Computed values

When a nanosheet of Th2S2SeH2 is calculated with DFT-HSE06, the valence band maximum below the vacuum level is 7.84 eV.
When the (100) surface of Ga2Al3O8 [C2/m] (13.5 Å film) is calculated with DFT-r2SCAN, the surface energy σ is 1.19 J/m².
When Al substituting for Cd in CdZn3Se2Te2 [P3m1] (1 in 4) is calculated with DFT-PBEsol, the calculated largest energy gap near the Fermi level is 0.304 eV and the calculated electronic gap between occupied and empty levels is 0.000 eV.
We ran DFT-r2SCAN on a sheet of RhClI2 [C2/m] (2 layers) and found that its CBM depth below vacuum is 4.56 eV.
When Rb4OBr2(001) surface [I4/mmm, no. 139] (d_slab = 8.5 Å) is calculated with DFT-r2SCAN, the surface energy σ is 0.09 J/m².
We ran SevenNet-0 (machine-learned potential) on Sr4Au2N (strontium gold nitride) [I4/mmm, no. 139] and found that its C44 is 11.49 GPa, its Poisson's ratio νH in the Hill approximation is 0.307, its speed of sound (longitudinal, polycrystalline) is 2.902 km/s, its S-wave velocity of the polycrystalline material is 1.530 km/s and its Debye temperature from elastic constants is 163.8 K.
We ran DFT-r2SCAN on Co(Ge) in L12 Ni3Ge [Pm-3m, no. 221] (on 1 of 8 sublattice sites) and found that its substitution energy is 1.52 eV.
We ran HISS+SOC on the (100) facet of Pt-Pb compound PtPb2 [I4/mcm, no. 140] (d_slab = 7.0 Å) (remark: doubtful) and found that its electronic DOS in a window of about ±0.2 eV centered on the Fermi energy is 0.327 states/eV per atom.
When Li substituting for Mg in Mg2Hf2Ti [I4/mmm] (1 in 10) is calculated with MACE-MPA-0 (machine-learned potential), the substitution energy is 0.14 eV.
We ran DFT-HSE06 on As(Ni) in B20 NiSi (on 1 of 16 sublattice sites) and found that its electronic DOS in a window of about ±0.4 eV centered on the Fermi energy is 0.216 states/eV per atom.
We ran DFT (LDA) on the (100) facet of HfNiSi2 (hafnium nickel silicide) [P4/nmm, no. 129] (d_slab = 14.6 Å) and found that its work function is 4.63 eV.
When La3AlTl3Sn2 [Cm] is calculated with TM, the mean atomic volume is 28.5 Å^3/atom.
We ran DFT-HSE06 on the (10-11) facet of Cu-Al compound Cu7Al6 [R-3m, no. 166] (d_slab = 8.3 Å) and found that its electronic DOS in a window of about ±0.2 eV centered on the Fermi energy is 0.277 states/eV per atom.
We ran DFT-HSE06 on Bi2O2S(100) surface [Pnnm, no. 58] (d_slab = 5.7 Å) and found that its valence band maximum below the vacuum level is 5.77 eV.
When Cl(O) in Ba2LaRhO6 (barium lanthanum rhodium oxide) [Fm-3m, no. 225] (on 1 of 18 sublattice sites) is calculated with DFT-r2SCAN (remark: doubtful: two programs disagree under PBEsol), the electronic DOS in a window of about ±0.4 eV centered on the Fermi energy is 0.275 states/eV per atom, the spin polarization near the Fermi level is -83.55 % and the total spin moment ms of the cell is 5 Bohr magnetons.
We ran DFT-PBEsol on neutral Vac(Ga) in Ba-Zn-Ga compound BaZn3Ga4 [P4/mmm, no. 123] (32 atoms/cell) and found that its electronic DOS in a window of about ±0.4 eV centered on the Fermi energy is 0.433 states/eV per atom.